## a-Sn$_{0.46}$In$_{0.27}$Zr$_{0.27}$O$_{1.865}$
r2SCAN+rVV10 results
remark: a learned potential made the glass
density: 6.302 g/cm³
Young's modulus: 129 GPa
mean coordination of the cations: 6.00
mean bond length: 2.114 Å
formation energy: -2.29 eV/atom